rock-salt lead telluride, (001) surface plane, 19.3 Å film
functional: DFT (PBE)
ionization potential: 4.54 eV
measured: PbTe (Fm-3m): ionisation energy = 5 eV (photoemission threshold)

3R-molybdenum ditelluride, nanosheet, 3 layers
functional: HSE06@PBE
remark: doubtful
ionization potential: 4.95 eV
measured: MoTe2 (P63/mmc): ionisation energy = 4.9 eV ((0001) face, photoemission)

In2AlP3 in Cc, (010) surface, 6.1 Å film
functional: HSE06@PBE
ionization potential: 5.81 eV

Pb<sub>3</sub>Se<sub>2</sub>Te in P2<sub>1</sub>/m, (010) surface plane, 4.4 Å film
functional: DFT (PBEsol)
ionization potential: 4.79 eV

ordered SnSe<sub>0.5</sub>S<sub>1.5</sub>, nanosheet
functional: DFT (PBEsol)
ionization potential: 6.53 eV

ordered WTe<sub>1.5</sub>S<sub>0.5</sub> in Cm, nanosheet, 2 layers
functional: r2SCAN+rVV10
remark: doubtful
ionization potential: 4.95 eV

alpha-MoO3 in Pnma, sheet, 1 layer
functional: DFT (PBE)
ionization potential: 8.10 eV
measured: MoO3 (Pnma): ionisation energy = 9.5 eV

scheelite-type zirconium silicate, (001) surface plane, 10.5 Å film
functional: DFT (PBEsol)
ionization potential: 7.42 eV

Ge2SeTe in Cm, (010) surface, 4.0 Å film
functional: DFT (PBEsol)
ionization potential: 4.60 eV

antimony trisulfide in R-3m, nanosheet, 3 layers
functional: HSEsol
ionization potential: 5.85 eV

Sn5ZnO6 in Pmm2, sheet, 2 layers
functional: vdW-DF
remark: doubtful
ionization potential: 4.03 eV

CdCl2 in R-3m, sheet, 2 layers
functional: HSE06@PBE
ionization potential: 8.94 eV